Computed values

compound & space group & system & method & result & lab value \\
\hline
aluminium nitride & No. 216 & uniaxial strain ε = +3% along [001] & G0W0+BSE & refractive index at 589 nm including excitonic effects 2.187 & unstrained AlN (wurtzite, P63mc): refractive index = 2.15 (300 K, infrared) \\
V4C3O & Cmmm & - & GGA-PBEsol & bulk elastic modulus 300 GPa & - \\